We ran r²SCAN+rVV10 on C₁₀H₆Cl₄GaNSe₂ in P1̄ and found that its computed least direct gap is 1.35 eV.
When Rb₃Pd₂F₇ in I4/mmm is calculated with HSE06 hybrid DFT, the computed least direct gap is 3.96 eV.
We ran HSE06 hybrid DFT on Rb₆BaI₈ in Fm3̄m and found that its computed least direct gap is 5.05 eV, its computed band gap with spin-orbit coupling is 4.71 eV and its computed least direct gap with spin-orbit coupling is 4.71 eV.
When C₂₆H₂₂O₁₀ in P1̄ is calculated with HSE06 hybrid DFT, the computed least direct gap is 3.76 eV and the computed band gap with spin-orbit coupling is 3.74 eV.
We ran HSE06 hybrid DFT on K₂USbO₆ in Fm3̄m and found that its computed least direct gap is 3.57 eV.
When C₁₈H₁₆N₁₄O₂Zn in P1̄ is calculated with HSE06 hybrid DFT, the computed least direct gap is 4.03 eV and the computed band gap with spin-orbit coupling is 4.00 eV.
We ran HSE06 hybrid DFT on In₂NpI₄Br₂ in C2/m and found that its computed least direct gap is 1.82 eV.
We ran HSE06 hybrid DFT on Sr₃Hf₂TiO₉ in P3̄m1 and found that its computed least direct gap is 4.54 eV, its computed band gap with spin-orbit coupling is 4.31 eV and its computed least direct gap with spin-orbit coupling is 4.53 eV.
When Sr₄GeS₅ in I4 is calculated with HSE06 hybrid DFT, the computed least direct gap is 3.52 eV and the computed band gap with spin-orbit coupling is 3.17 eV.
When BiCuS₂ in Pm is calculated with HSE06 hybrid DFT, the computed least direct gap is 1.42 eV, the computed band gap with spin-orbit coupling is 0.95 eV and the computed least direct gap with spin-orbit coupling is 1.21 eV. Experimentally, BiCuS2 (Pnma) has a band gap of 1.65 eV and a band gap of 1.65 eV (approximate value).
When ordered CsMg₀.₅Zn₀.₅P in Ibam is calculated with r²SCAN+rVV10, the computed least direct gap is 1.08 eV.
When BaYAlS₄ in P2₁/m is calculated with HSE06 hybrid DFT, the computed least direct gap is 2.93 eV and the computed band gap with spin-orbit coupling is 2.73 eV.